Simulation summary

We ran HISS+SOC on the (010) surface of In2Al3P3As2 (Cm) (8.1 Å film) and found that its ionization potential is 6.12 eV.